DFT results

Cs₂SrZn₂Se₃S [Cm] by DFT (PBEsol) (remark: doubtful) => harmonic mean of the directional hole effective masses 0.657 m0